First-principles data

At the r2SCAN+rVV10 level, monoclinic Lu5PtTe4 [C2/m] shows a ΔE_f of -1.4 eV per atom. At the r2SCAN level, Mg3Zn2O5 [I4/mmm] shows a ΔE_f of -2.4 eV per atom. At the r2SCAN+rVV10 level, TlBiSb [P63/mmc] shows a ΔE_f of 0.0 eV per atom. According to PBE, WGa2Ge [P42/mnm] has a ΔE_f of 0.1 eV per atom. According to r2SCAN, tetragonal Rh4GeP [P4/mmm] has a ΔE_f of -0.6 eV per atom. According to r2SCAN, Ba2ZnP2 [Ibam] has a ΔE_f of -1.1 eV per atom. At the r2SCAN level, tetragonal MgTcAs [P4/nmm] shows a ΔE_f of -0.3 eV per atom. At the r2SCAN level, hexagonal Th3Pt2AuAl3 [P-62m] shows a ΔE_f of -1.0 eV per atom. At the r2SCAN level, orthorhombic titanium(III) oxychloride [Pmmn] shows a ΔE_f of -2.6 eV per atom. Experimentally, it has a formation enthalpy of -184.2 kcal/mol (298 K). At the r2SCAN level, hexagonal SrTlSn [P6_3mc] shows a ΔE_f of -0.5 eV per atom. At the PBEsol level, hexagonal Zr2BCl [P6_3/mmc] shows a ΔE_f of -1.1 eV per atom. At the r2SCAN+D4 level, orthorhombic PSCl [Cmce] shows a ΔE_f of -0.5 eV per atom.